[HSE06] Bi2O3 (space group R3): theoretical Eg^dir = 3.24 eV; vs experiment: Bi2O3 (β, tetragonal, P-421c): band gap = 2.58 eV
[r²SCAN] Pt3CdO6 (space group No. 65), (021) slab (remark: on (021), nearest to O and Pt): activation energy for H2O* dissociation (this run's DFT functional) = 0.05 eV, H2O dissociation TS energy (functional used in this trial) = -1.11 eV, dissociative chemisorption energy of H2O with neighbouring fragments, using the run's exchange-correlation functional = -1.50 eV